HSE06 on r2SCAN geometries run on amorphous InGaZnO4, O atom (bonded to 3 In and 1 Ga; 2.92 Å from the defect) at an O vacancy (charge 0; the missing O was bonded to 3 In and 1 Ga; nearest metals Ga at 1.8 Å, In at 2.0 Å, In at 2.3 Å, In at 2.6 Å and Ga at 3.6 Å) (remark: such values missed their lab check; a learned potential made the glass; it may ionize in a larger cell) finished: quadrupole coupling C_Q of ¹⁷O = -2.84 MHz